{"formula": "Ga6InAs6Sb", "sg": "Cm", "case": "neutral Ga vacancy (V_{Ga}) (site 3 of 6), 42-atom simulation cell", "xc": "r2SCAN", "average outward movement of the atoms coordinating the defect site [Å]": -0.163, "displacement d_max of the most displaced host atom [Å]": 0.228}
{"formula": "ordered Cd0.4Zn0.6Te", "sg": "R3m", "case": "neutral Cd-on-Te antisite defect (Cd_{Te}) (site 3 of 5), 40-atom simulation cell", "xc": "r2SCAN", "average outward movement of the atoms coordinating the defect site [Å]": -0.004, "displacement d_max of the most displaced host atom [Å]": 0.203}
{"formula": "AlGa2B2As5", "sg": "R3m", "case": "neutral As vacancy (V_{As}) (next to 4 B), 30-atom simulation cell", "xc": "r2SCAN", "average outward movement of the atoms coordinating the defect site [Å]": 0.454, "displacement d_max of the most displaced host atom [Å]": 0.558}
{"formula": "Ga2PdRu", "sg": "Fm-3m", "case": "neutral Ga-on-Pd antisite defect (Ga_{Pd}), 32-atom simulation cell", "xc": "r2SCAN", "average outward movement of the atoms coordinating the defect site [Å]": 0.045, "displacement d_max of the most displaced host atom [Å]": 0.050}
{"formula": "Ta2Hf2C3N", "sg": "Pmmm", "case": "neutral Ta vacancy (V_{Ta}), 32-atom simulation cell", "xc": "r2SCAN", "average outward movement of the atoms coordinating the defect site [Å]": 0.116, "displacement d_max of the most displaced host atom [Å]": 0.156}
{"formula": "Ga2Os", "sg": "Fddd", "case": "neutral Os vacancy (V_{Os}), 36-atom simulation cell", "xc": "r2SCAN", "average outward movement of the atoms coordinating the defect site [Å]": -0.027, "displacement d_max of the most displaced host atom [Å]": 0.098}
{"formula": "RbSc5Te8", "sg": "C2/m", "case": "neutral Te vacancy (site 2 of 4), 28-atom cell", "xc": "r2SCAN", "average outward movement of the atoms coordinating the defect site [Å]": 0.151, "displacement d_max of the most displaced host atom [Å]": 0.198}
{"formula": "Ga5N4P", "sg": "R3m", "case": "neutral Ga vacancy (V_{Ga}) (site 2 of 5), 30-atom simulation cell", "xc": "r2SCAN", "average outward movement of the atoms coordinating the defect site [Å]": 0.264, "displacement d_max of the most displaced host atom [Å]": 0.295}